Calculated properties

G0W0+BSE predicts that HgAl2O4 (space group P-42m, #111) has a n(589 nm) with excitonic effects of 1.963.

HSE06+BSE gives NiPbH6 (space group R-3m) (+2.4% biaxial strain in the (10-10) plane, other dimensions held) a n(589 nm) with excitonic effects of 3.318.

G0W0+BSE gives HgF (space group I4/mmm, #139) a n(589 nm) with excitonic effects of 2.187.

HSE06+BSE gives LaSnSbO6 (space group P-31m, #162) a n(589 nm) with excitonic effects of 1.927.

HSE06+BSE predicts that wurtzite-derived Zn2PN3 (under biaxial strain of +2% in the (001) plane, other dimensions fixed) has a n(589 nm) with excitonic effects of 2.291.

HSE06+BSE predicts that calcium ferrite-type CaAl2O4 (space group Pnma) has a n(589 nm) with excitonic effects of 1.886. When CaAl2O4 (P21/c) is measured, the refractive index is 1.643 (at 589 nm, single value).

G0W0+BSE predicts that HfGeN2O (space group Cc) (-1.5% biaxial strain in the (001) plane, other dimensions held) has a n(589 nm) with excitonic effects of 2.166.

HSE06+BSE predicts that Y3GaO6 (space group Cmc21, #36) ((001) plane strained biaxially by -1%) has a n(589 nm) with excitonic effects of 2.053.

HSE06+BSE gives PtN2 (space group Pa-3, #205) (+0.5% uniaxial strain parallel to [001]) a n(589 nm) with excitonic effects of 4.661.

HSE06+BSE predicts that orthorhombic perovskite KNbO3 (at 10 GPa) has a n(589 nm) with excitonic effects of 2.435. In the lab, KNbO3 (Amm2) at ambient pressure shows a refractive index of 2.3.

G0W0+BSE predicts that ordered Mg0.5Zn0.5S (space group P-4m2, #115) ((001) plane strained biaxially by +0.75%) has a n(589 nm) with excitonic effects of 2.262.

HSE06+BSE gives Pb2ZnO2Cl2 (space group C2/m, #12) a n(589 nm) with excitonic effects of 2.426.